We ran r2SCAN+rVV10 on BN (110) [F-43m] with a HfGe2 (010) [Cmcm] overlayer and found that its shortest distance across is 2.18 Å and its interface dipole is -0.963 eV.
We ran r2SCAN+rVV10 on SnO2 (101) [P42/mnm] with a Pt (111) [Fm-3m] overlayer and found that its shortest distance across is 2.02 Å and its interface dipole is -0.577 eV.
When MoO3 on PtO2 is calculated with r2SCAN+rVV10, the binding energy is 10.2 meV/Å² and the spacing is 2.62 Å.
When Cs2S (100) [Pnma] with a ScSe (100) [Fm-3m] overlayer is calculated with r2SCAN+rVV10 (remark: this method failed a lab check: work of separation), the work of separation is 0.229 J/m².
We ran r2SCAN+rVV10 on CdS (110) [F-43m] with a Na2Se (111) [Fm-3m] overlayer and found that its work of separation is 0.430 J/m², its shortest distance across is 2.62 Å and its interface dipole is -2.02 eV.
When CuNa3O12Sb2Ta2 in P42/n is calculated with r2SCAN, the density is 6.82 g/cm³, the energy above competing phases is 46 meV/atom and the cohesive energy is 5.27 eV/atom.
We ran r2SCAN+rVV10 on Fm-3m KCl(100) on I-43m Ca4Al6O13(100) and found that its work of separation is 0.626 J/m², its shortest distance across is 2.40 Å and its interface dipole is -0.255 eV.
We ran r2SCAN+rVV10 on F-43m InSb(110) on R3m BaTiO3(11-20) and found that its work of separation is 0.603 J/m², its shortest distance across is 2.13 Å and its interface dipole is 0.717 eV.
When the Si0.8Al0.2O1.9/GaN heterojunction is calculated with r2SCAN (remark: a learned potential made the glass), the insulator density is 2.26 g/cm³ and the insulator's optical permittivity is 2.17.
We ran r2SCAN+rVV10 on MgAl2O4 (110) [Fd-3m] with a ZnGa2O4 (110) [Fd-3m] overlayer and found that its work of separation is 4.48 J/m², its shortest distance across is 1.91 Å and its interface dipole is 0.865 eV.
When XeF2 (110) [I4/mmm] with a CaF2 (110) [Fm-3m] overlayer is calculated with r2SCAN+rVV10, the work of separation is 0.302 J/m², the shortest distance across is 2.44 Å and the interface dipole is 0.388 eV.
When HgF2 (110) [Fm-3m] with a SnF4 (001) [I4/mmm] overlayer, fit 2 is calculated with r2SCAN+rVV10, the work of separation is 0.173 J/m², the shortest distance across is 2.65 Å and the interface dipole is -0.175 eV.
We ran r2SCAN on HfO in P-62m and found that its density is 12.98 g/cm³, its cohesive energy is 7.39 eV/atom and its states at Fermi level is 0.009 per eV per atom.
When Mg2Si (111) [Fm-3m] with a BaF2 (111) [Fm-3m] overlayer is calculated with r2SCAN+rVV10, the work of separation is 1.18 J/m², the shortest distance across is 1.97 Å and the interface dipole is -1.77 eV.
When Be (10-10) [P63/mmc] with an IrO2 (101) [P42/mnm] overlayer, fit 2 is calculated with r2SCAN+rVV10, the work of separation is 3.81 J/m², the shortest distance across is 1.51 Å and the contact potential is 0.828 eV.
We ran r2SCAN+rVV10 on MgSc2S4 (100) [Fd-3m] with a MgS (100) [Fm-3m] overlayer, fit 2 and found that its work of separation is 0.414 J/m², its shortest distance across is 2.51 Å and its interface dipole is -1.11 eV.
We ran PBEsol on W6RuC7 in P-6m2 (species: Ni, start: crystal) and found that its mass that the first step takes up as Ni is 109.4 %.
We ran r2SCAN+rVV10 on CaSnO3 (10-14) [R-3] with a Sr2Sn (001) [Pnma] overlayer and found that its work of separation is 1.41 J/m², its shortest distance across is 2.45 Å and its interface dipole is -0.753 eV.
When Fm-3m Cu(100) on Pm-3m BaSnO3(100) is calculated with r2SCAN+rVV10 with HSE06 band edges (remark: this method failed a lab check: a barrier's change between two metals on one substrate), the electron barrier is -0.412 eV and the hole barrier is 3.00 eV.
We ran r2SCAN+rVV10 on GaN (10-10) [P63mc] with a CaWO4 (101) [I41/a] overlayer and found that its work of separation is 0.946 J/m², its shortest distance across is 1.94 Å and its interface dipole is -1.48 eV.
When RbF (100) [Fm-3m] deposited on LaCuO2 (01-12) [R-3m] is calculated with r2SCAN+rVV10 with HSE06 band edges, the valence offset (film less substrate) is -3.94 eV and the conduction offset (film less substrate) is -0.0117 eV.
We ran r2SCAN+rVV10 with HSE06 band edges on LiH (100) [Fm-3m] contacted by Ru (10-10) [P63/mmc] (remark: this method failed a lab check: a barrier's change between two metals on one substrate) and found that its electron barrier is 1.10 eV and its hole barrier is 2.86 eV.
When GeO2 (10-10) [P3121] with a MgB7 (011) [Imma] overlayer is calculated with r2SCAN+rVV10, the shortest distance across is 1.41 Å and the interface dipole is 0.0222 eV.
We ran r2SCAN on C2NTa6 in Pbcn and found that its net magnetic moment is 0.00 μB/atom.